DFT results

amorphous oxide with a metal composition of In:Ga:Zn = 4:1:1, In atom (bonded to 5 O; 2.48 Å from the defect) at interstitial H (charge -1; as H on metal; nearest metals Ga at 1.6 Å, Zn at 1.8 Å, In at 2.5 Å, Zn at 2.7 Å and Ga at 3.1 Å); r²SCAN (remark: such values missed their lab check, which had only other elements; a learned potential made the glass; usually not the lowest form at this charge; includes a lasting rearrangement of the glass; the sign means little, as η is near 1); nuclear quadrupole interaction constant C_Q(¹¹⁵In) 235 MHz; electric-field-gradient (EFG) asymmetry η 0.98
H-covered Si(100)-p(2×1) with all dimers doubly occupied (one H per dimer Si), surface Si atom (bonded to 3 Si, and to Sb of the adsorbate; level with the adsorbate-free surface's top heavy atom) beside the adsorbed product of the step Si-H* + Sb(OEt)3 → Si-Sb(OEt)2* + EtOH, at a coverage of 0.85/nm²; r2SCAN ΔSCF on r2SCAN+rVV10 geometries (remark: its lab check passed, but had no case like this; the product may have lower forms; less sure, as electrons probably drifted into a level that the hole pulls down); Si 2p3/2 core-level binding energy (CLBE, from the surface's pre-adsorption vacuum level, aligned to one measured peak) 103.88 eV; Si 2p3/2 binding energy shift relative to the substrate peak 0.03 eV; final-state term of ΔE_B(Si 2p3/2) relative to the substrate peak 0.03 eV
Ti at the Σ7(321)[-111] symmetric tilt GB in fcc Ir, taking the place of iridium atoms, 3.62 solute atoms per square nanometre; PBEsol with spin–orbit coupling + Landauer transport (remark: the same calculation in r2SCAN missed its lab check on pure metals' clean boundaries; the solute hardly binds there; the solute's site lies off the boundary plane; may not be converged); impurity-induced excess boundary resistance (resistance × area) 0.135 fΩ m²; area-specific resistance 0.878 fΩ m²; R̄ 62.7 %; conductance per area from the Landauer formula 0.7133 ×10¹⁵ S/m²
elemental ruthenium (#194), randomly distributed substitutional Ta on Ru sites, c = 6.2/100 per lattice site; PBEsol; RMS atomic displacement from lattice sites 0.04 angstrom; largest principal lattice strain in any cell vs. the perfect crystal at the same volume (±2 points) 0.2 %
zinc-blende gallium monoarsenide, W_Ga center, charge +1, spin 1, about Td symmetry, nucleus: Ga with 4 As at 2.45 to 2.46 Å, 8.01 Å from the atom with the most spin, mean of 12 alike; PBEsol on HSE06 geometries (remark: the isotropic part lacks core polarization); Fermi contact term for ⁶⁹Ga 3.05 MHz; ⁶⁹Ga anisotropic hyperfine parameter b (A∥ = a + 2b) 0.23 MHz
gas-phase formation of Si(CH2CH3)(OCH3)3 and Zn(C2H5)(CH3O) from Si(OCH3)4 and Zn(C2H5)2 via ligand exchange; ωB97M-V//ωB97X-D3(BJ); κ_Eckart (highest TS, 100 °C) 1; κ_Eckart (highest TS, 200 °C) 1; κ_Eckart (highest TS, 300 °C) 1; κ_Eckart (highest TS, 400 °C) 1
otherwise clean InN(10-10), reaction C2H5* → H* + C2H4(g) (β-hydride elimination; the group's β H atom goes to a surface N atom that is three or more bonds from its site) at two bonded surface atoms (In-C2H5 and N-H), 1.61 nm² cell; rev-vdW-DF2//r2SCAN+rVV10 (remark: not checked against measurements); E_a 0.98 eV; activation energy of the reverse reaction starting from the adsorbed products 1.10 eV
solid Zr(C15H28N3)(NMe2)3 (C15H28N3 has SMILES CN(C)C(=NC1CCCCC1)[N-]C1CCCCC1), molecular crystal, space group P21/c, 4 formula units per primitive cell, hypothetical packing copied from the Ti analogue; r2SCAN+rVV10//rev-vdW-DF2 (remark: the same calculation in rev-vdW-DF2 missed its lab check on differences between like compounds); ΔE_sub (static, no vibrations) 151.3 kJ/mol; enthalpy of sublimation at 298 K, estimated as the static sublimation energy minus 2RT 146.3 kJ/mol